Computed values

Within r2SCAN+SOC, Sr substituting for V in D022 VAl3 (space group I4/mmm) (1 in 9) is found to have a density of states within about 0.4 eV of the Fermi level of 0.292 states/eV per atom.

A neutral Au-on-Sb antisite defect in Ti4AuC2Sb (space group No. 187) (32-atom supercell, referenced to the pure elements) was studied in MACE-MPA-0 (machine-learned potential), where its formation energy equals -0.32 eV.

VPt8 (space group I4/mmm) was studied in r2SCAN, where its volume equals 15.0 Å³ per atom.

Ge substituting for Si in Cu2ZnSiSe2Te2 (space group C2) (1 in 4) was studied in r2SCAN, where its calculated widest gap near the Fermi level equals 0.439 eV and its calculated gap between filled and empty levels equals 0.439 eV.

Within PBEsol, GaAl2PSb2 (space group No. 44) is found to have a bulk modulus of 61 GPa.

A Ca atom occupying a Mg lattice site (next to 3 Ag, 4 Au, 6 Mg and 1 Rh) in Mg4RhAu2Ag (space group No. 166) (1/16 substitution) was studied in PBEsol+DMFT, where its largest lasting moment of a d shell in the paramagnet equals 0.043 μB and its largest instantaneous moment of a d shell equals 0.931 μB.

A Br atom occupying a S lattice site (site 3 of 3) in Ag2PbGeS4 (space group No. 40) (12.5% Br-doped) was studied in r2SCAN, where its net spin moment of the cell equals 1 μB and its largest spin moment on one atom equals 0.219 μB.

Within PBEsol, a Ge atom occupying an In lattice site in In2SnO5 (space group No. 63) (1/8 substitution) is found to have a substitution energy of 0.78 eV.

Within PBEsol, KRbU2O6 (space group No. 225) is found to have a density of 7.285 g/cm³, a mean distance to the nearest neighbour of 2.327 Å, a lattice constant a of 8.596 Å, a mean distance from Rb to its 12 nearest neighbours of 3.039 Å and a mean distance from K to its 12 nearest neighbours of 3.039 Å.

Sc substituting for Ca (9-fold site) in Ca2MgAsSb (space group Cmc21) (1 in 12) was studied in PET-OMat-S (machine-learned potential), where its substitution energy equals 0.61 eV.

Within r2SCAN, Hf6In2N (10-10) (space group No. 164) (thickness t = 10.8 Å) is found to have a density of states within about 0.2 eV of the Fermi level of 0.958 states/eV per atom.

Within HISS, a slab model of the (100) surface of Ti2Al3 (film thickness ~8 Å, {110}-oriented with respect to the parent cubic axes, Si in place of the outermost Al) is found to have a work function of 3.88 eV.

Y6C2N (010) (space group No. 12) (thickness t = 3.5 Å) was studied in sX-LDA, where its calculated band gap equals 0.00 eV.

Within r2SCAN, the (001) surface of KHgS (space group C2/m) (21.3 Å film) is found to have an electron affinity of 1.87 eV.

Within HSE06, KTlO (010) (space group No. 12) (thickness t = 3.6 Å) is found to have a mean distance to the nearest neighbour of 2.444 Å, a distance between the film's outermost nuclei of 3.311 Å and a shortest distance between two atoms of 2.320 Å.

Within PBEsol, Au5Sn2Sb2 (010) (space group No. 12) (thickness t = 4.4 Å) (remark: doubtful) is found to have a density of states within about 0.2 eV of the Fermi level of 0.473 states/eV per atom.